Calculated properties

We ran r2SCAN ΔSCF on r2SCAN+rVV10 geometries on a surface Ti atom (bonded to 5 N, and to N of the adsorbate; 0.1 Å below the adsorbate-free surface's top heavy atom) beside intact adsorbed imidazole on bare TiN(100) (coverage 0.86 per nm²) (remark: its lab check passed, but had no case like this) and found that its initial-state part of the Ti 2p3/2 shift (relative to the substrate's own line) is 0.25 eV. We ran r2SCAN ΔSCF on r2SCAN+rVV10 geometries on a Ti atom (bonded to 4 Cl, and to 3 O of the surface) of intact adsorbed TiCl4 on hydroxyl-covered (0001) face of alpha-Al2O3 bearing 15.3 bridged OH groups per square nanometre (surface coverage 0.73 nm⁻²) (remark: not checked against measurements; less sure for a transition metal in a compound) and found that its initial-state part of the Ti 2p3/2 shift (relative to Ti bonded to 4 Cl in gaseous TiCl4) is -1.33 eV. When a Ti atom (in C9H21O3Ti; bonded to 3 O, and to N of the surface) of the adsorbed product of the step N-H* + Ti(OiPr)4 → N-Ti(OiPr)3* + iPrOH on β-Si3N4 (0001) facet functionalized with NH2 at 6.0/nm² and NH at 6.0/nm² (surface coverage 0.67 nm⁻²) is calculated with r2SCAN ΔSCF on r2SCAN+rVV10 geometries (remark: not checked against measurements; the product may have lower forms; less sure for a transition metal in a compound), the initial-state part of the Ti 2p3/2 shift (relative to Ti bonded to 4 O in gaseous Ti(OiPr)4) is -0.30 eV. We ran r2SCAN ΔSCF on r2SCAN+rVV10 geometries on a surface Ti atom (bonded to 4 O, and to F of the adsorbate; 0.8 Å below the adsorbate-free surface's top heavy atom) beside reacted MoF6 (split into F5Mo (on O and Ti) and F (on Ti)) on bare anatase TiO2(101) (coverage 0.86 per nm²) (remark: its lab check passed, but had no case like this; other products may be lower; less sure for a transition metal in a compound) and found that its initial-state part of the Ti 2p3/2 shift (relative to the substrate's own line) is -0.23 eV.